Crystal, Symmetry, System, Functional, Remark, Result, experiment
Al3BP4, #38, -, PBEsol+SOC, -, calculated band gap 0.87 eV, -
KAgPo, P4/nmm, -, r2SCAN, -, direction-averaged hole mass mh (harmonic mean) 0.221 m0, -
3R-CuInO2, -, +1% uniaxial strain along [0001], PBEsol, -, ΔE vs. the undeformed cell 0.968 meV per atom; stress along the uniaxial loading direction (positive for tension) 2.507 GPa, -
Cu2In3, #164, -, r²SCAN+SOC, -, DOS within ~0.2 eV of EF 0.363 states/eV per atom, -
ordered GaP0.2Sb0.8, #44, -, PBEsol, -, compression modulus 56 GPa, -
ordered Ga0.75Al0.25N, #121, -3% uniaxial strain along [001], B1WC, -, calculated band gap 3.50 eV, "Ga0.75Al0.25N (alloy): optical gap = 4.2 eV (film, nanostructure, 10 K, approximate absorption edge, waveguide layer in GaN quantum dot heterostructure, photoluminescence excitation)"
Sr2BaIn, #99, -, PBEsol, -, average volume per atom 44.1 A^3/atom, -
Sn5Ge4C3, #156, -, r2SCAN, without LO-TO splitting, highest Γ-point phonon frequency 692 1/cm, -
CaYAsS, R3m, -, PET-OMAD-S (machine-learned potential), without LO-TO splitting, highest Γ-point phonon frequency 240 1/cm, -
TiRuAl2, #216, at 4 GPa, B1WC, -, calculated smallest direct gap 1.228 eV, -
CsBr, P63/mmc, -, r2SCAN, -, average volume per atom 48.5 A^3/atom, -
NbCo2Cu, #123, -, HSE06, "doubtful: a missing or small moment may come from starting with too little spin, or none", min. optical phonon freq. at Γ (imag. as negative) 143.7 1/cm, -